DFT results

Formula	Symmetry	System	Theory	Remark	Result
gaseous WF5(NHtBu)	-	name: (tert-butylamido)pentafluorotungsten	ωB97M-V//ωB97X-D3(BJ)	the ion is at best metastable	ΔE for cation relaxation from the neutral equilibrium structure -1.00 eV
otherwise clean Ge(001)-2×1 with one C atom as the first atom's dimer partner	-	reaction Cl* + H* → HCl(g) (recombinative desorption) at neighbouring atoms of two dimers in one row (Ge-Cl and Ge-H), 2.56 nm² supercell	rev-vdW-DF2//r2SCAN+rVV10	r2SCAN+rVV10 missed its lab check on barriers; its electronic state is in doubt	activation energy 1.39 eV
one yttrium atom on free-standing monolayer 1H-TaS2 with one tantalum vacancy	-	-	rev-vdW-DF2	not checked against measurements; leaving the opening costs more	permeation barrier across the sheet, referenced to the lowest-energy site 1.84 eV
P63mc 4H-SiC with 6.25% Sb occupancy of the Si sublattice (3.0×10²¹ cm⁻³)	-	r2SCAN cell dimensions of the dopant-free crystal, periodic neutral dopants, k site 4-fold coordinated by C, local point group 3m, spin-orbit effects excluded	r2SCAN meta-GGA	not checked against measurements; another form is close in energy, and other methods may prefer it	change in energy on doping of the lowest level arising from the conduction band edge splitting -0.247 eV; Bloch spectral weight of the lowest-lying level of the split CB edge 83 %; ΔEC on doping, 2nd-lowest sublevel of the split edge 0.015 eV; Bloch spectral weight of the next-to-lowest level of the split CB edge 9 %
CHCHCHCHCH + O → CHCHCHCHC + OH reaction with all species adsorbed on Ir(111)	-	-	optB88-vdW//rev-vdW-DF2	the same calculation in rev-vdW-DF2 missed its lab check	E_act vs. separately adsorbed reactants 1.46 eV
amorphous TiO2 surface with an OH density of 4.1 nm⁻²	-	reaction O-[C6H11]* + Hf(NMe2)4 → O-Hf(NMe2)3* + [C6H11]NMe2 (Hf(NMe2)4 = tetrakis(dimethylamido)hafnium) at a full inhibitor layer of 3-hexyne (bound by hexyne + H* → C6H11*; 2.7 per nm²), less one molecule per cell,, supercell area 1.46 nm², p_gas = 10 Pa	transition-state theory on r2SCAN+rVV10	not checked against measurements; one patch of a glass that a learned potential made; with estimated vibrations	log10 of the site-normalised net rate (s⁻¹) at 150 °C, parallel reactions not considered -2.0; log10 of the site-normalised net rate (s⁻¹) at 250 °C, parallel reactions not considered -2.8; log10 of the site-normalised net rate (s⁻¹) at 350 °C, parallel reactions not considered -3.2
gas-phase reaction SiMe3(NC4H8) → SiMe3 + NC4H8	-	NC4H8: pyrrolidino	ωB97M(2)//PBE0-D3(BJ)	not checked against measurements	BDE_298 400.4 kJ/mol
ZrSi (zirconium monosilicide)	Cmcm	random substitution of zirconium by silicon, c = 6.2/100 per lattice site, or 12% relative to Zr sites only, static ions, directional average	LDA + Kubo-Greenwood on PBEsol geometries	not checked against measurements; many defects may have changed form on relaxing; not fully relaxed	residual (zero-temperature) resistivity 147 μΩ-cm; specific residual resistivity of the defects ρ0/c 24 μΩ cm per % of sites
bare Ru(0001) surface	-	band of the Mo-Cl stretch of Cl bonded to Mo (mixed with the Ru-O stretch of O bonded to Mo and Ru; one mode per cell) at the reacting site after the step MoO2Cl2 → MoO2Cl* + Cl*, 1.0 nm² surface cell	DFT (PBEsol)	the product may have lower forms	bond length averaged over the stretching bonds 2.253 Å
aqueous ligand substitution [NbO(OH)4(H2O)]⁻ + H2O2 → [NbO(O2)(OH)2(H2O)2]⁻ + H2O	-	ligand, in any protonation state: peroxide	ωB97M-V/SMD//B3LYP-D4 with 12 explicit outer waters plus a DLPNO-CCSD(T) correction found without them	not checked against measurements, and ωB97M-V/SMD's mean absolute error on binding constants is 1.8 log units	common logarithm of the reaction equilibrium constant at 25 °C 10.3
Ni2NbSn	Fm-3m	r2SCAN structure	HSE06 hybrid DFT	the lattice has imaginary phonons at 295 K in one or more functionals	ballistic conductance per unit area across the (001) plane 0.592 ×10¹⁵ S/m²; ballistic conductance per unit area across the (110) plane 0.603 ×10¹⁵ S/m²; ballistic conductance per unit area across the (111) plane 0.632 ×10¹⁵ S/m²
amorphous HfO2 with 6.7 OH per nm²	-	reaction O-H* + Hf(MeCp)2Me(OMe) → O-Hf(MeCp)2Me* + MeOH (Hf(MeCp)2Me(OMe) = methoxo(methyl)bis(methylcyclopentadienyl)hafnium) at a full inhibitor layer of butanethiol (bound by BuSH + OH* → C4H9S* + H2O; 3.3 per nm²), less one molecule per cell,, 1.19 nm² cell	optB88-vdW//r2SCAN+rVV10	not checked against measurements; one patch of a glass that a learned potential made	apparent activation energy relative to the separated reactants -0.72 eV; activation barrier from the adsorbed state 0.49 eV; ΔE‡ shift of the TS level by the inhibitor (inhibited − uninhibited, best site on each) 0.05 eV; reaction energy to the adsorbed products, relative to the separated reactants -0.89 eV; net reaction energy with reactants and products at infinite separation -0.15 eV
Bi2Te3-type indium(III) telluride	R-3m	-	r2SCAN meta-GGA	without dispersion, so weakly bound layers or chains may lie too far apart	lattice parameter a (hexagonal setting) 4.286 Å; c-axis length of the hexagonal unit cell 30.193 Å
first transition state in the aqueous cleavage of the Si-Ge bond of Si(OSiH3)3-GeH3 (a cluster model of SiGe under its native oxide) by HF	-	3 further explicit waters, etchant at 1 mol/L, associative path; at this point: Si-F forms and H transfer	B3LYP-D4/C-PCM	-	Si-Ge bond distance (bond to the leaving group) 2.378 Å; imaginary-mode frequency νi (magnitude) 107 cm^-1; Si···F distance for the bond being formed 2.070 Å; angle between the forming bond and the leaving-group bond 80 degrees
rock-salt AlN doped with 16.7 at.% Yb (cation basis)	-	fully relaxed, single Al40Yb8N48 SQS	DFT-LDA	the same calculation in HSE06 missed its lab check; 4f levels left out	calculated energy gap (counting any defect levels) 1.90 eV
CH3-terminated Si(111) (one CH3 per surface Si atom)	-	O atom (bonded to 2 Si of the surface) of reacted H2O2 (split into H2O (with no bond to the surface) and O (on Si)), adsorbate coverage of 0.87 per nm²	HSE06 ΔSCF on r2SCAN+rVV10 geometries	other products may be lower	EB(O 1s) (adsorbate-free surface E_vac = 0, calibrated to one experimental line) 534.76 eV